First-principles data

formula  space group  system  theory  density of states within about 0.4 eV of the Fermi level [states/eV per atom]
TaNbW$_{2}$Se$_{8}$  Pmm2  neutral interstitial O (O$_{i}$), supercell size: 24 atoms  DFT (PBE)  0.245